Calculated properties

Zn₃Cu₄ in Immm by HSE06 => volume 12.9 Å³/atom
Al₆Si₅ in R3̄c by r2SCAN+D3(BJ) => mean electron effective mass 0.25 m_e
CoIn2GeO6 in R3 by CHGNet 0.3.0 (machine-learned potential) => elastic constant C44 24.11 GPa, Poisson's ratio (Hill average) 0.333, longitudinal speed of sound in a polycrystal 4.421 km/s, transverse speed of sound in a polycrystal 2.215 km/s, elastic Debye temperature 327.3 K
zirconium monosulfide in F4̄3m by PET-OMat-S (machine-learned potential) => energy relative to the P4/nmm structure 509.5 meV/atom
C₁₂H₉NOS₂ in P2₁/c, pressurized to 1 GPa by r2SCAN+rVV10 => calculated smallest direct gap 2.680 eV
NpNa₅O₆ in C2/m, +0.75% isotropic strain within the (100) plane by PBEsol+D3(BJ)+SOC => energy relative to the unstrained cell 0.567 meV/atom, mean in-plane stress, positive in tension 0.987 GPa
TiMoPt4Ag2 in P-4m2, on the lattice of TiMoCo4Ag2 by HSE06 => calculated band gap 0.00 eV
HfSc₃N₄ in Cmmm, under uniaxial strain of -3% in the [001] direction, other dimensions fixed by HSE06 => calculated band gap 0.00 eV
Mn5Ga2Ge in I-4m2, -1% biaxial strain in the (001) plane by r2SCAN (remark: not the ground state) => volume 13.9 Å³/atom
CoIrHfSc in F4̄3m, +2% isotropic strain within the (110) plane by PBEsol => orbital moment of the most magnetic element 0.047 μB, energy relative to the unstrained cell 9.485 meV/atom, mean in-plane stress, positive in tension 4.806 GPa
CdIn4P4S in R3m, +1% biaxial strain in the (0001) plane by PET-OMat-S (machine-learned potential) => energy relative to the unstrained cell 1.867 meV/atom, mean in-plane stress, positive in tension 1.147 GPa
Na6AsPS8 in Pm, +2% uniaxial strain along [001] by PBEsol => volume 26.3 Å³/atom